Calculated properties

| Compound | Symmetry | System | Functional | Remark | Result |
|---|---|---|---|---|---|
| the reaction Si2H6* → 2 SiH3* on Si-terminated C54-TiSi2(111) precovered with 1.7 C6H6 per nm² | - | 1.82 nm² cell | r²SCAN+rVV10//rev-vdW-DF2 | not checked against measurements; an adsorbed state may be short-lived; it may split as it lands | ΔrE for separately adsorbed species -0.35 eV |
| SiH3Cl* scission to SiH3* + Cl* on Si-terminated PtSi (011) (axis convention b < a < c) precovered by 5.1 F nm⁻² | - | 1.58 nm² cell | RPBE//rev-vdW-DF2 | not checked against measurements; the surface itself rearranges; the layer rearranges into a higher form than its reference, and a lower one may exist | ΔrE for separately adsorbed species 0.47 eV |
| second transition state in the aqueous cleavage of the Si-Si bond of Si(OH)F-Si on an edge of a ten-atom cage cut from silicon and capped with H, as on a (100) face (a cluster model of silicon) by water (helped by H3PO4) | - | 3 further explicit waters, etchant at 1 mol/L, associative path; at this point: Si-Si breaks | B3LYP-D4/C-PCM | - | internuclear distance of the scissile Si–Si bond to the leaving group 3.552 Å; imaginary-mode frequency νi (magnitude) 49 cm⁻¹ |
| tantalum heminitride (Ta2N) | P-31m | interstitial vanadium diffusion | optB86b-vdW on r²SCAN geometries | not checked against measurements | in-plane migration barrier, (001) plane 0.61 eV; migration energy for three-dimensional diffusion 0.79 eV; solution energy at the highest saddle point, relative to bulk V 7.01 eV |
| InGaZnO4 (amorphous) | - | O atom (bonded to 2 In and 2 Zn; 3.44 Å from the defect) at interstitial H (charge +1; as a hydroxyl; nearest metals Zn at 2.6 Å, In at 2.6 Å, Ga at 2.6 Å, In at 2.7 Å and Zn at 2.8 Å) | HSE06 on r²SCAN geometries | such values missed their lab check; a learned potential made the glass; includes a lasting rearrangement of the glass; the sign means little, as η is near 1 | ¹⁷O quadrupolar coupling constant C_Q -3.37 MHz |
| free-standing wurtzite (P6_3mc) AlN(10-10) slab with 6 cation layers | - | 3×2 cell, bare, doped with 1 In for Al per 92 Å² cell, dopants in the second cation layer | r²SCAN on r²SCAN+rVV10 geometries | the same calculation in r2SCAN+rVV10 missed its lab check | energy change on moving In from the film's middle to the site, negative if favorable -0.140 eV per In |
| Si2Cl6 on an initially clean (10-10) surface of GaN | - | coverage 1.01 per nm², intact | r²SCAN+rVV10 | partly dissociated, with a bond stretched by over 18%; at best metastable, as a reacted form is lower in r2SCAN+rVV10 | deformation energy of the surface 1.07 eV; ΔE_def of the adsorbate 3.98 eV; adsorbate-surface interaction energy E_int at the adsorbed geometry -7.48 eV; ΔEc,nl on adsorption (nonlocal dispersion term) -0.79 eV |
| bare (001) surface of monoclinic HfO2 | - | surface Hf atom (bonded to 6 O, and to F of the adsorbate; 1.0 Å below the adsorbate-free surface's top heavy atom) beside reacted SiF4 (split into F3Si (on Hf and O) and F (on Hf)), coverage 0.95 per nm² | r²SCAN on r²SCAN+rVV10 geometries | the surface is metastable, as it has a lower form; other products may be lower | Bader charge on Hf in the ground state 2.65 e; final-state Bader charge of Hf, including the core-hole charge 2.78 e |
| gallium zinc oxide (amorphous, 1 Ga per 5 Zn) | - | O atom (bonded to 4 Zn at 1.85 to 2.07 Å), defect-free, quenched sample 6 | HSE06 on r²SCAN geometries | such values missed their lab check; a learned potential made the glass | ¹⁷O quadrupolar coupling constant C_Q 2.46 MHz |
| non-crystalline In–Ga–Zn oxide with [In]:[Ga]:[Zn] = 2:1:2 | - | O atom (neighbours Ga at 1.90 Å (which has 4 O), Zn at 2.02 Å (4 O), In at 2.13 Å (5 O), In at 2.32 Å (5 O); 1.67 Å from the defect) at an O vacancy (charge +2; the missing O was bonded to 2 In, 1 Ga and 1 Zn; nearest metals Ga at 1.6 Å, Zn at 2.1 Å, In at 2.6 Å, In at 2.8 Å and Zn at 3.4 Å), 1 eV broadening, energy scale calibrated to ZnO's measured peak | r²SCAN with a full core hole | not checked against measurements; a learned potential made the glass | O K-edge absorption cross section at the 1st of 4 peaks 1.16 Mb; O K-edge XAS peak cross-section (peak 2 of 4) 0.67 Mb; O K-edge XAS peak height (absolute cross section, 3rd of 4 peaks) 0.46 Mb; σ_abs at the 4th of 4 O K-edge maxima 0.48 Mb |
| monoclinic zirconium oxide | - | platinum on the zirconium site (Pt_Zr), net spin 1 μB at charge -1 and 0 μB at charge -2, in a metastable form at charge -1 | HISS | one charge is never the lowest (negative U); the host also self-traps holes; such values missed their lab check | vertical emission energy for radiative hole capture at charge state -2 1.78 eV; vertical optical ionization energy, hole to the valence band, initial charge state -1 3.99 eV |
| C-type yttrium(III) oxide | - | fluorine–hafnium complex (F_O–Hf_Y), charge -2, spin 1, on the Y site with 6 O at a mean 2.28 Å, about C1 symmetry, nucleus: Y with 5 O at 2.26 to 2.34 Å and 1 F at 2.32 Å, 3.69 Å from the atom with the most spin | r²SCAN on HSE06 geometries | hardly checked against measurements for such a metal; the orbital term is left out, and may be large; the isotropic part lacks core polarization | isotropic hyperfine constant a of yttrium-89 -12.3 MHz; A_dip(⁸⁹Y) (A∥ = A_iso + 2A_dip) -1.05 MHz |
| indium gallium oxide (amorphous, 3 In per 1 Ga) | - | In atom (bonded to 5 O at 2.02 to 2.27 Å), defect-free, quenched sample 6 | r2SCAN meta-GGA | such values missed their lab check, which had only other elements; a learned potential made the glass | quadrupole coupling constant C_Q of ¹¹⁵In -287 MHz; quadrupolar asymmetry parameter ηQ 0.41 |
| non-crystalline In–Ga–Zn oxide with [In]:[Ga]:[Zn] = 1:3:6 | - | O atom (bonded to 1 Ga and 3 Zn at 1.88 to 2.10 Å) (the higher in coupling of 2 such), defect-free, quenched sample 8 | HSE06 on r²SCAN geometries | such values missed their lab check; a learned potential made the glass | ¹⁷O quadrupolar coupling constant C_Q 2.46 MHz |
| SnSSe-on-PtSe2 bilayer with the SnSSe layer ordered Se-Sn-S upward, in the intermediate stacking midway between AbC AbC and AbC BcA | - | sites lettered from the bottom, anions in capitals, strained to a common lattice | rev-vdW-DF2 | not checked against measurements | electrostatic potential jump from the vacuum below to the vacuum above -261.8 mV |
| the reaction SiHCl3* → SiHCl2* + Cl* on Co/Si-terminated CoSi(100) precovered with 0.6 iPr-dad per nm² | - | 1.56 nm² cell, iPr-dad: 1,4-diisopropyl-1,4-diazabutadiene | rev-vdW-DF2 | this method missed its lab check on clean surfaces' barriers; the clean surface's value is doubtful; the clean surface's cell may differ in width | ΔEa,app (covered − clean), with gas-phase reference states -0.27 eV |
| aluminium arsenide (AlAs) | - | interstitial ruthenium (Ru_i), in the lowest form on its migration path | GGA-PBEsol | not checked against measurements | defect relaxation volume for q = 0 3.9 Å3 |
| bare (11-20) face of AlN | - | neutral Mg atom on Al's site, 1.07 nm² cell | r²SCAN+rVV10 | a state is metallic, and so sensitive to the k-mesh; charges from the smooth valence density | Bader charge of the Mg atom (in the third atomic layer) 1.61 e |
| 4H-SiC slab with a bare (11-20) face | - | surface C atom (bonded to 3 Si, and to Si of the adsorbate; 0.1 Å above the adsorbate-free surface's top heavy atom) beside reacted SiMe3Cl (split into C2H6ClSi (on C and Si) and CH3 (on Si)), coverage 0.93 per nm² | PBEsol ΔSCF on r²SCAN+rVV10 geometries | its lab check passed, but had no case like this; other products may be lower | C 1s binding energy (referenced to the vacuum level of the adsorbate-free surface, calibrated to one measured line) 288.88 eV; C 1s CLS relative to the substrate component 0.78 eV |
| the transition state of the gas-phase protolysis SiH(CH3)3 + CH3C(O)OH → SiH(CH3)2(OC(CH3)(O)) + CH4 | - | singlet path | ωB97X-D3(BJ) | - | absolute frequency of the imaginary mode 1246 cm⁻¹; q_Hirshfeld (first reactant fragment) 0.04 e |
| α-aluminium oxide | - | germanium–vacancy complex (Ge_Al–V_O), net spin 1 μB at charge +2 and 0 μB at charge +1 | r2SCAN meta-GGA | one charge is never the lowest (negative U); such values missed their lab check | energy released on relaxing charge state +2 from the equilibrium geometry of charge state +1 to its own 1.72 eV; Huang-Rhys parameter for charge state +2, from the relaxed geometry of charge state +1 43; effective phonon energy at charge +2, +2/+1 configuration coordinate 34 meV; energy released on relaxing charge state +1 from the equilibrium geometry of charge state +2 to its own 1.74 eV; Huang-Rhys parameter for charge state +1, from the relaxed geometry of charge state +2 51; effective phonon energy at charge +1, +2/+1 configuration coordinate 28 meV |
| rock salt Zn0.67Mg0.33O with Se on 8.33% of the anion sites | - | stress-free, one quasi-random Zn32Mg16O44Se4 cell | r²SCAN+rVV10 | the same calculation in HSE06 missed its lab check | calculated band-gap energy (counting any defect levels) 1.78 eV |
| uncovered Pt(111) surface | - | reaction OH* → O* + H* (ligand's decomposition on a metal; following H2O → OH* + H), 1.07 nm² cell | transition-state theory on rev-vdW-DF2//r²SCAN+rVV10 | not checked against measurements; its electronic state is in doubt | log10(k/s⁻¹) at 100 °C 1.8; log10(k/s⁻¹) at 200 °C 4.2; log10(k/s⁻¹) at 300 °C 5.7; log10(k/s⁻¹) at 400 °C 6.8 |
| complex formation equilibrium C3H4N2 + [Pd(C3H4N2)(H2O)3]²⁺ ⇌ [Pd(C3H4N2)2(H2O)2]²⁺ + H2O in aqueous medium | - | ligand, in any protonation state: pyrazole | PBE0-D3(BJ)/SMD//B3LYP-D4 with no outer waters | the same calculation in ωB97M-V/SMD missed its lab check; the method's mean absolute error on like measurements is 10.0 log units | log10 of the stability constant at 25 °C 10.1 |
| elemental tantalum (Ta) | Im-3m | Fe_i migration | PBEsol on r²SCAN geometries | not checked against measurements; activation energies built on it missed their lab check | migration energy for three-dimensional diffusion 0.11 eV |
| CoCl2(ad) → CoCl(ad) + Cl(ad) on Al/Co-terminated CoAl(110) precovered with 17.6 × 10¹⁴ Co atoms/cm² | - | 0.91 nm² cell | rev-vdW-DF2 | this method puts whole depositions too far uphill; it may split as it lands; an adsorbed state may be short-lived | ΔrE for separately adsorbed species -0.22 eV |
| bare Cu2O(111) | - | reaction ZnEt2 → ZnEt* + Et* (dissociative adsorption), 1.24 nm² cell | r²SCAN+rVV10 | the reference surface relaxed to a lower form; charges from the smooth valence density | total Bader charge of the atoms that came from the gas, at the transition state 0.24 e; Bader charge summed over the atoms from the gas phase, adsorbed products 0.30 e |
| gas-phase reaction Ru(cyclo[CHCHCHCHN])(EtCp) + SiH(OSiH3)3 → RuH(cyclo[CHCHCHCHN]) + Si(OSiH3)3(cyclo[C(CH2CH3)CHCHCHCH]) | - | second reactant: a molecular model of a hydride; surface modeled: silica | ωB97M-V//ωB97X-D3(BJ) | - | ratio of the Eckart tunneling-corrected to the uncorrected rate constant for the highest TS at 100 °C 1; ratio of the Eckart tunneling-corrected to the uncorrected rate constant for the highest TS at 200 °C 1; ratio of the Eckart tunneling-corrected to the uncorrected rate constant for the highest TS at 300 °C 1; ratio of the Eckart tunneling-corrected to the uncorrected rate constant for the highest TS at 400 °C 1 |
| gaseous Sn(vinyl)3 | - | name: trivinyltin | binary-encounter-Bethe (BEB) theory on Hartree-Fock orbitals with an ωB97M-V threshold | this method missed its lab check | total electron ionization (EI) cross-section maximum 18.8 Å² |
| reaction AlH(Me-amd)* → Al(Me-amd)* + H* on Cu(111) | - | Me-amd: N,N'-dimethylacetamidinate | harmonic transition-state theory on optB88-vdW//rev-vdW-DF2 | the same calculation in rev-vdW-DF2 missed its lab check on barriers | log10 of the forward rate constant in s⁻¹ at 200 °C 12.3; log10 of the forward rate constant in s⁻¹ at 300 °C 12.5; log10 of the forward rate constant in s⁻¹ at 400 °C 12.7; 300 °C reverse rate constant per site at unit coverages, log10(k/s⁻¹) 11.9 |
| a free-standing (101) film of 6 cation layers cut from tetragonal (P42/nmc) Hf0.5Zr0.5O2 | - | indexed on a 3.6 × 3.6 × 5.2 Å cell, Hf and Zr in alternate planes, bare, doped with 2 Ga for Hf and 1 O vacancy per 45 Å² cell, dopants in the middle layers | r²SCAN on r²SCAN+rVV10 geometries | not checked against measurements; the doped film is only metastable | doping energy per Ga atom, β-Ga2O3 source and m-HfO2 sink 0.852 eV per Ga; absolute value of the change in the vacuum potential jump on dopant incorporation 0.08 eV |
| ZrC | Fm-3m | Cr on Zr's site | r2SCAN meta-GGA | - | partial charge on chromium from Bader analysis 1.34 e; local magnetic moment on Cr 2.46 μ_B; defect relaxation volume -6.2 Å3; closest Cr-C contact 2.32 Å |